First-principles data

orthorhombic Bi2WO6 (bismuth tungstate) (Aea2) / HSE06 / computed smallest direct gap 3.14 eV
tetragonal K3VO4 (potassium orthovanadate) (I-42m) / r²SCAN / computed smallest direct gap 4.33 eV
orthorhombic GdLuS3 (Cmcm) / r²SCAN+rVV10 / computed smallest direct gap 1.30 eV
rhombohedral NaCl3 (sodium trichloride) (R-3m) / HSE06 / computed smallest direct gap 3.70 eV